DFT results

Ag2HCl (space group R-3m)
functional: DFT-r2SCAN
volume: 15 Å³/atom

Ti$_3$NbCo$_8$ (space group R3m)
functional: DFT-PBE
density of states within about 0.4 eV of the Fermi level: 1.411 states/eV per atom

WCrGe$_2$Si$_2$ (space group Amm2), +1% biaxial strain in the (100) plane
functional: DFT-r2SCAN
remark: doubtful
density of states within about 0.2 eV of the Fermi level: 0.099 states/eV per atom

Sn$_7$Si$_5$ (space group P3m1)
functional: DFT (LDA)
density of states within about 0.4 eV of the Fermi level: 0.198 states/eV per atom

FeAuB$_8$ (space group C2/m)
functional: PET-OMat-S (machine-learned potential)
shear modulus (Hill average): 104.1 GPa
Young's modulus (Hill average): 263.4 GPa
Poisson's ratio (Hill average): 0.265
longitudinal speed of sound in a polycrystal: 6.970 km/s
transverse speed of sound in a polycrystal: 3.943 km/s
elastic Debye temperature: 642.0 K

Sr$_2$TiPbO$_6$ (space group P4/mmm), at 1.5 GPa
functional: DFT-PBEsol
volume: 14 Å³/atom

ScZrVMn (space group Pmmm)
functional: PW91
remark: not the ground state
density of states within about 0.2 eV of the Fermi level: 1.328 states/eV per atom
mean Fermi velocity: 2.480 10⁵ m/s
spin polarisation near the Fermi level: -37.82 %
largest spin moment on one atom: 1.871 μB

TiV$_2$NbS$_8$ (space group Pm)
functional: DFT-PBEsol
density of states within about 0.4 eV of the Fermi level: 0.522 states/eV per atom
spin polarisation near the Fermi level: 15.30 %

ZrCo$_6$Ge$_3$Si$_3$ (space group P$\bar{6}$m2), +2% biaxial strain in the (0001) plane
functional: DFT-PBEsol
lattice constant a: 5.017 Å
lattice constant c: 7.528 Å
density: 7.559 g/cm³
mean distance to the nearest neighbour: 2.373 Å
shortest distance from Co to its first shell of neighbours: 2.339 Å
longest distance from Co to its first shell of neighbours: 2.594 Å

PtPdSi$_2$ (space group Pmn2$_1$), +3% uniaxial strain along [010]
functional: PET-MAD-S 1.6 (machine-learned potential)
volume: 15 Å³/atom

As1 Cl6 K2 Na1 (space group Fm-3m), at 4 GPa
functional: DFT-PBEsol
mean electron effective mass: 0.49 m_e

TiNiIn (space group Amm2)
functional: SevenNet-l3i5 (machine-learned potential)
volume: 17 Å³/atom